Formula; Case; Method; Remark; Product-state energy referenced to the neutral dangling bond alone, gaseous H2 and a hole at the valence band edge of Si [eV]
N DB with two Si back bonds near the Si3N4/(001) Si interface; 0.0 Å into the Si from interface 2, total charge +1, reaction: among the atoms of N-H + H in a bond of the channel, a step that breaks Si-H and Si-H and forms Si-Si and N-H; DFT-HSE06; "one path at one site in one model; this method missed its lab check"; -3.89
Si3≡Si• dangling bond near the HfSiO4/Si(001) interface; 0.5 Å into the Si from interface 2, the lower (001) face of Si against HfSiO4, total charge +1, reaction: Si-H + H on an anion → bare Si + H2; DFT-r2SCAN; "one path at one site in one model; the H2 is bound to the site; the end is hardly a minimum; the same calculation in HSE06 missed its lab check"; 0.10
near-interface Si dangling bond (back bonds: 2 Si, 1 O) in Al2O3 on Si(001); 0.6 Å into the Si from interface 1, the upper (001) face of Si against Al2O3, total charge +1, reaction: Si-H + H on an anion → bare Si + H2; HISS; "one path at one site in one model; the end is hardly a minimum; the same calculation in HSE06 missed its lab check"; -0.55